Computed values

compound; space group; method; result
Hf₈RuTe₆ (012); Pmmn, orthorhombic; DFT (r2SCAN); vacuum work function 3.68 eV
SrBi2O6; P-31m; DFT (r2SCAN); bulk modulus 83 GPa